DFT results

DFT (PBEsol) predicts that cadmium at the zinc position (Cd(Zn)) (next to 2 Ni and 7 Zn) in NiZn6 in #63 (1 in every 24 substituted) has a ΔE_sub of 0.2 eV.